Simulation summary

- monoclinic ZrO2 (No. 14), calcium substituting for zirconium paired with a vacancy on the oxygen sublattice, charge -1, spin 1/2, on the O site with 3 Zr at a mean 2.09 Å, about C1 symmetry, nucleus: Zr with 6 O at 2.04 to 2.26 Å, with the most spin: PBEsol on HSE06 geometries (remark: hardly checked against measurements for such a metal; the orbital term is left out, and may be large; the isotropic part lacks core polarization) ⁹¹Zr anisotropic hyperfine coupling constant b (A∥ = a + 2b) -15.6 MHz